{"formula": "tetragonal Ru₃RhAl₄", "sg": "P4/mmm", "xc": "r²SCAN", "calculated bandgap energy [eV]": 0.00}
{"formula": "Y2Pd", "sg": "Pnma", "xc": "r²SCAN", "average Bader charge of Y [e]": 1.38, "average Bader charge of Pd [e]": -2.77}
{"formula": "Bi25O35(AsO4)", "sg": "P1", "xc": "r²SCAN", "electric field gradient Vzz at As [×10²¹ V/m²]": -1.09, "As-site field-gradient asymmetry parameter": 0.40, "absolute value of eQV_zz/h at the arsenic nucleus [MHz]": 8.21, "highest As NQR frequency [MHz]": 4.21}
{"formula": "trigonal BaPb₂(BO₃)₂", "sg": "P3̄", "xc": "r2SCAN+rVV10", "electric field gradient Vzz at B [×10²¹ V/m²]": 2.62, "B-site field-gradient asymmetry parameter": 0.00, "absolute value of eQV_zz/h at the boron nucleus [MHz]": 2.57, "highest B NQR frequency [MHz]": 1.28, "electric field gradient Vzz at O [×10²¹ V/m²]": 6.57, "O-site field-gradient asymmetry parameter": 0.98}
{"formula": "Hf6SiBi2", "sg": "P-62m", "xc": "r²SCAN", "occupation n_6p per Bi atom": 3.6, "DOS-weighted average of E − EF over occupied Bi 6p states [eV]": -4.23}
{"formula": "CH3NH3InI3", "sg": "Pm", "xc": "r2SCAN+rVV10", "worst-axis resistivity scaling figure of merit ρ0 × λ [×10⁻¹⁶ Ω m²]": 95.5}
{"formula": "tetragonal Pd₂PtSn", "sg": "P4/mmm", "xc": "r²SCAN", "shear modulus G [GPa]": 65.9, "Young's modulus E [GPa]": 177, "Poisson's ratio σ": 0.34, "mass density [g/cm³]": 13.6, "hydrostatic bulk modulus [GPa]": 184, "universal anisotropy index (5G_V/GR + KV/KR − 6)": 0.36}
{"formula": "triclinic C₂₆H₂₀N₂O₈", "sg": "P1̄", "xc": "r2SCAN+rVV10", "elastic stiffness constant C24 [GPa]": -0.2, "elastic stiffness constant C25 [GPa]": 5.7, "elastic stiffness constant C26 [GPa]": -2.9, "elastic stiffness constant C34 [GPa]": 2.7, "elastic stiffness constant C35 [GPa]": 10.4, "elastic stiffness constant C36 [GPa]": -1.1}